Simulation summary

crystal & case & method & remark & ZPE correction to the activation energy from the adsorbed state [eV] & zero-point energy correction to the TS energy with respect to the isolated reactants [eV] & vibrational zero-point correction to ΔE_ads of the unreacted molecule [eV] \\
\hline
(2×1) Si(100) with one iodine atom chemisorbed on each atom of the surface dimers & etch step (*Si)2(*SiI)SiI + I2(g) → (*Si)(*SiI)SiI2 + *SiI (I2 breaking the Si-Si back bond), lateral cell size: 1.18 nm² & r2SCAN+rVV10 & includes the strain of a crowded layer & 0.00 & 0.01 & 0.01 \\